Computed values

crystal	symmetry	system	method	remark	result
TiK₂TeO₆	Fm3̄m, no. 225	in the K₂HfTeO₆ lattice	r2SCAN meta-GGA	doubtful: two programs disagree under PBEsol	lowest ω$_{opt}$(Γ) (< 0 if imaginary) 40.76 1/cm
zirconium monotelluride	I4$_1$md	-	SOGGA11	-	lowest ω$_{opt}$(Γ) (< 0 if imaginary) 100.8 1/cm
Mg$_2$Pb$_3$ intermetallic	R-3m	+3.6% shear strain between [0001] and [11-20]	DFT (PBEsol)	-	lowest ω$_{opt}$(Γ) (< 0 if imaginary) 13.86 1/cm
Sr$_3$OS$_2$	P-3m1	-	r2SCAN meta-GGA	-	lowest ω$_{opt}$(Γ) (< 0 if imaginary) 82.20 1/cm
Al2SnSe	I-42d	-	r2SCAN+D3(BJ)-ATM	-	lowest ω$_{opt}$(Γ) (< 0 if imaginary) 70.13 1/cm; mean electronic dielectric constant ε$_∞$ 11.07; static refractive index n(0) averaged over directions 3.328
BaTiN2	I-42d	-	PET-MAD-S 1.6 (machine-learned potential)	-	lowest ω$_{opt}$(Γ) (< 0 if imaginary) 86.38 1/cm
Cu$_2$B$_2$S$_3$Se	C2	-2% biaxial strain in the (001) plane	DFT (PBEsol)	-	lowest ω$_{opt}$(Γ) (< 0 if imaginary) 78.29 1/cm; mean electronic dielectric constant ε$_∞$ 9.171; static refractive index n(0) averaged over directions 3.028
ZrSi$_2$CGe$_2$	Imm2	+1.5% biaxial strain in the (100) plane	DFT (PBEsol)	-	lowest ω$_{opt}$(Γ) (< 0 if imaginary) 46.35 1/cm